MoSSe, 2D form, in-plane ε_xx = ε_yy = -2%; rSCAN; E_vac − E_VBM 5.77 eV
Sc3NTe3 (space group P-62m, #189); r²SCAN (remark: doubtful: it includes the strain energy of another functional's geometry); E_form -1.38 eV/atom